Calculated properties

Calculations on trigonal O13Si4Ta2 (#150) with r2SCAN yield a theoretical Eg^dir of 5.11 eV.